Computed values

When InAlWO6 [P-31c] is calculated with DFT-r2SCAN, the gap slope with pressure is 14.9 meV/GPa, the calculated gap slope with log volume is -2.70 eV, the calculated least direct gap slope with log volume is -3.25 eV and the hydrostatic bulk modulus is 182 GPa.